Formula  Method  Remark  Minimum adatom–N distance in the ground-state adsorption geometry [Å]  zad − z_top(clean) at the lowest-energy site [Å]  q_Bader at the most stable adsorption site [e]  Adatom local spin magnetic moment, magnitude, by Hirshfeld analysis at the energetically most favourable site [μ_B]
single B adatom on uncoated GaN(10-10)  r²SCAN+rVV10  the adatom is metastable, as it's lower once it enters or rearranges the surface  1.33  0.87  0.92  0.06